OFR2 predicts that Ti₃NO₂ (P3̄m1, no. 164) has a volume of 9.6 Å^3/atom.

HSE06 predicts that NbAl₆ (C2/m, no. 12) (+1.6% [001] uniaxial strain, lateral dimensions fixed) has a theoretical band gap of 0.00 eV.

r2SCAN gives mercuric selenide (R3m, no. 160) a density of 7.811 g cm⁻³, an avg. NN distance rNN of 2.682 Å, a unit-cell edge length a of 4.380 Å, a length of lattice vector c of 42.92 Å and a mean Hg-site bond distance (CN = 4) of 2.682 Å. Measurements on HgSe (tiemannite, F-43m) find a density of 8.39 g/cm³.

r2SCAN+D3(BJ) predicts that Hf₂Te₃SeCl₄ (Cm, no. 8) has an electron band mass of 0.32 m0.

PBEsol predicts that K2CdSnBr6 (R3) has a θD^el of 136.3 K.

LAK predicts that MgCdTe2 (Amm2) has a strong-absorption edge at α = 10 × 10⁴ cm⁻¹ of 2.872 eV, a reflectance at 589 nm of 22.61 %, a RI at 589 nm of 2.806, an Im(ñ) at 589 nm of 0.136, a RI at 193 nm of 1.694 and an Im(ñ) at 193 nm of 2.460.

r2SCAN+SOC gives Li2AuTaSe2S2 (Fmm2) an electron band mass of 0.37 m0.

PBEsol gives Ti₂Nb₂C₃ (R3̄m, no. 166) a formation energy of -0.75 eV/atom.

HSE06 gives Mg₂BeCd₃Te₆ (P3m1, no. 156) (-1.5% (0001) biaxial strain) a volume of 32.0 Å^3/atom.

mBJ gives YBiO2Se (Cmcm) a theoretical lowest direct bandgap of 2.717 eV.

BEEF-vdW gives ScTaZr₆ (P6̄m2, no. 187) a volume of 22.7 Å^3/atom.

r2SCAN predicts that Hf₃Co₆B₃Si₂Ge (Fmm2, no. 42) (-1.5% (001) biaxial strain) has a unit-cell edge length a of 5.003 Å, a b-axis lattice constant of 15.01 Å, a length of lattice vector c of 9.161 Å, a density of 10.14 g cm⁻³, an avg. NN distance rNN of 2.196 Å and a shortest Hf–neighbor distance in the first coordination shell of 2.658 Å.